Calculated properties

Ge (space group Fd$\bar{3}$m), periodically ordered alloy containing 1 Si_Ge per 16 Ge lattice sites, neutral Ge15Si cell of symmetry F-43m, in shear on (111) along [11-2], other stresses relaxed
functional: DFT (r2SCAN)
d$_{min}$(Ge–Ge) at peak stress (neighbor pairs of the unstrained lattice): 2.44 Å
length of the longest original Ge–Ge bond at the stress maximum: 2.54 Å
d$_{min}$(Ge–Si) at peak stress (neighbor pairs of the unstrained lattice): 2.4 Å
length of the longest original Ge–Si bond at the stress maximum: 2.47 Å